Computed values

| crystal | case | theory | remark | result |
|---|---|---|---|---|
| free-standing (101) slab of polar orthorhombic (Pca21) ZrO₂ with 8 cation layers | polar axis c, with 2 H2O taken up on each face and 1 × (H⁺ taken off on the positive face and H⁺ added on the negative face) per 37 Å² cell | r²SCAN+rVV10 | not checked against measurements | Δd_1,2/d_bulk (cation layers counted from the positive-polarization face) -5.5 %; Δd_2,3/d_bulk (cation layers counted from the positive-polarization face) 3.0 %; Δd_3,4/d_bulk (cation layers counted from the positive-polarization face) -1.6 %; Δd_4,5/d_bulk (cation layers counted from the positive-polarization face) 0.7 %; Δd_5,6/d_bulk (cation layers counted from the positive-polarization face) -0.5 %; Δd_6,7/d_bulk (cation layers counted from the positive-polarization face) 0.6 % |
| a free-standing (001) film of 6 cation layers cut from tetragonal (P42/nmc) Hf0.5Zr0.5O2 | indexed on a 3.6 × 3.6 × 5.2 Å cell, Hf and Zr in alternate planes, 2×1 cell, bare | r²SCAN+rVV10 | this method missed its lab check; it may have no barrier to the lower form; only metastable | expansion (+) or contraction (−) of the 1–2 cation layer spacing relative to bulk (numbering starts at the outermost layer, both faces averaged) 1.8 %; expansion (+) or contraction (−) of the 2–3 cation layer spacing relative to bulk (numbering starts at the outermost layer, both faces averaged) 0.9 %; expansion (+) or contraction (−) of the 3–4 cation layer spacing relative to bulk (numbering starts at the outermost layer, both faces averaged) 0.5 % |
| a free-standing (101) film of 8 cation layers cut from monoclinic (P21/c) HfO2 | with 2 H2O taken up on each face per 41 Å² cell | r²SCAN+rVV10 | not checked against measurements | expansion (+) or contraction (−) of the 1–2 cation layer spacing relative to bulk (numbering starts at the outermost layer, both faces averaged) -5.9 %; expansion (+) or contraction (−) of the 2–3 cation layer spacing relative to bulk (numbering starts at the outermost layer, both faces averaged) 3.8 %; expansion (+) or contraction (−) of the 3–4 cation layer spacing relative to bulk (numbering starts at the outermost layer, both faces averaged) -1.0 %; expansion (+) or contraction (−) of the 4–5 cation layer spacing relative to bulk (numbering starts at the outermost layer, both faces averaged) 2.2 % |